{"compound": "cubic molybdenum", "space_group": "Im-3m, no. 229", "system": "defect pair of aluminum and off-center fluorine, each replacing one molybdenum atom,, 108-site supercell, 1.99 Å apart, on lattice sites 2.73 Å apart, sharing 1 host neighbour, F beside 3 Mo", "method": "DFT (r2SCAN)", "relaxation volume difference ΔΩ_rel (pair minus sum of isolated defects) [Å3]": 0.1, "max. displacement of a matrix atom [Å]": 0.09, "Bader charge on Al [e]": 1.20, "shortest Al-Mo interatomic distance [Å]": 2.69, "distance of the aluminum atom from its nominal lattice position [Å]": 0.07, "Bader charge on F [e]": -0.88}
{"compound": "the reaction SiCl2CH3* → CH3* + SiCl2* on Si-terminated TiSi(210) (axes b < c < a)", "method": "harmonic transition-state theory on r2SCAN+rVV10//rev-vdW-DF2", "remark": "the same calculation in rev-vdW-DF2 missed its lab check on barriers", "log10 k_fwd (s⁻¹) at 200 °C": -2.0, "log10 k_fwd (s⁻¹) at 300 °C": 0.7, "log10 k_fwd (s⁻¹) at 400 °C": 2.5, "log10 of the backward rate constant in site⁻¹ s⁻¹ at 300 °C and unit coverages": 7.9}
{"compound": "aqueous conversion of [MoO2(C3H3O4)(OH)(H2O)] (distorted octahedral, singlet, ligand bound by 2 carboxyl O, protonated at carboxyl O) to [MoO2(C3H3O4)(OH)(H2O)] (octahedral, singlet, ligand bound by 2 carboxyl O, protonated at carboxyl O)", "system": "ligand, in any protonation state: malonate", "method": "PBE0-D3(BJ)/SMD//B3LYP-D4 with no outer waters", "remark": "not checked against measurements", "Gibbs energy change under standard-state conditions at 25 °C [kJ/mol]": -1.9}
{"compound": "amorphous Ga-Zn mixed oxide with a molar Ga-to-Zn ratio of 5:1", "system": "O atom (bonded to 2 Ga and 1 Zn; 2.94 Å from the defect) at an O vacancy holding two H (charge +2; as one H on metal and a hydroxyl; the missing O was bonded to 3 Ga; nearest metals Ga at 1.8 Å, Ga at 1.9 Å, Ga at 2.2 Å, Ga at 3.4 Å and Ga at 3.7 Å)", "method": "DFT (r2SCAN)", "remark": "such values missed their lab check; a learned potential made the glass", "electric quadrupole coupling constant C_Q of the O-17 nucleus [MHz]": 5.95, "asymmetry parameter η of the electric field gradient tensor": 0.28}
{"compound": "gaseous Si(nPr)(OMe)", "system": "name: methoxo(propyl)silicon", "method": "ωB97M-V//ωB97X-D3(BJ)", "Si 3p component of the MO hosting the attached electron after geometry relaxation of the anion [%]": 84, "O 2p component of the MO hosting the attached electron after geometry relaxation of the anion [%]": 6, "excess-electron orbital weight outside the occupied free-atom shells (relaxed anion) [%]": 5, "root-mean-square orbital radius r_rms of the excess electron (relaxed anion) [Å]": 2.3}
{"compound": "surface reaction Ir(CH2CHCH2)(CO)3(ads) + H(ads) → Ir(CO)3(ads) + CH3CHCH2(ads) on Ir(111)", "method": "harmonic transition-state theory on RPBE//rev-vdW-DF2", "remark": "the saddle is only one stage's, and another may be higher; a lower path, on which other bonds change too, may exist; the barrier may be far too high, as the path may not begin at the reactant's lowest pose; DFT didn't follow the whole path", "log10 of the backward rate constant in site⁻¹ s⁻¹ at 300 °C and unit coverages": -5.0}
{"compound": "c-boron arsenide", "system": "P-on-As substitution, neutral, 1e20 defects/cm³", "method": "r2SCAN + T-matrix and Boltzmann transport", "remark": "this method missed its lab check", "average phonon-defect scattering rate at 1.5 THz due to the mass difference only [ns⁻¹]": 0.074, "average phonon-defect scattering rate at 2 THz due to the mass difference only [ns⁻¹]": 0.23, "average phonon-defect scattering rate at 3 THz due to the mass difference only [ns⁻¹]": 1.2, "average phonon-defect scattering rate at 4 THz due to the mass difference only [ns⁻¹]": 4.5, "average phonon-defect scattering rate at 6 THz due to the mass difference only [ns⁻¹]": 32, "average phonon-defect scattering rate at 8 THz due to the mass difference only [ns⁻¹]": 50}
{"compound": "the first transition state in the aqueous cleavage of the Y-O bond of Y(OH)2(H2O)-OSi(OH)3 (a cluster model of a silicate of Y) by HCl", "system": "3 further explicit waters, etchant at 1 mol/L, its parts already together, a path on which the metal first binds the new group; at this point: Y-Cl forms", "method": "ωB97M-V/SMD//B3LYP-D4", "Y-O Wiberg bond order (bond to the leaving group)": 0.60, "IAO-derived charge of the yttrium center [e]": 1.37, "intrinsic atomic orbital (IAO) charge of the departing oxygen [e]": -1.01, "Wiberg index of the developing Y···Cl bond": 0.22}